DFT results

Sc6Ru4FeCo in Pmma (2 + 2 superlattice) was studied in PBEsol, where its mean separation ⟨d⟩ between iron and its 8 closest neighbors equals 2.743 angstrom.